DFT results

Q: What does vdW-DF3-opt2 give for the (10-10) face of K2RbI3 (space group P-3m1) (13.1 Å film) (remark: doubtful: it includes the strain energy of another functional's geometry)?
A: The surface energy per unit area is 0.3 J m⁻².

Q: What does r2SCAN meta-GGA give for the (100) surface of V9Ir (space group C2/m) (12.0 Å film)?
A: The surface energy per unit area is 3.4 J m⁻².

Q: What does r²SCAN+SOC give for BeHgS<sub>2</sub>(100) surface (space group Pmn2<sub>1</sub>) (3.7 Å film) (remark: doubtful: it includes the strain energy of another functional's geometry)?
A: The surface energy per unit area is 0.3 J m⁻².

Task: estimate the PET-OMat-S (machine-learned potential) result for the (110) surface of Ru4GeSi3 (space group P4/mmm) (6.2 Å film).
Answer: surface energy per unit area 1.5 J m⁻²

Task: estimate the mBEEF result for BaSrRhGe(11-20) surface (space group R3m) (4.3 Å film) (remark: doubtful: it includes the strain energy of another functional's geometry).
Answer: surface energy per unit area 0.5 J m⁻²

Task: estimate the HSE06 hybrid DFT result for Fe<sub>3</sub>RhCo<sub>2</sub>(110) surface (space group P4/mmm) (8.1 Å film) (remark: doubtful: it includes the strain energy of another functional's geometry).
Answer: surface energy per unit area 2.4 J m⁻²

Q: What does HSE06 hybrid DFT give for SrSbO<sub>2</sub>Cl(110) surface (space group P2<sub>1</sub>/m) (10.5 Å film)?
A: The surface energy per unit area is 0.3 J m⁻².

Q: What does vdW-DF3-opt1 give for the (010) surface of Y3GeTe2 (space group C2/m) (19.0 Å film) (remark: doubtful: it includes the strain energy of another functional's geometry)?
A: The surface energy per unit area is 1.5 J m⁻².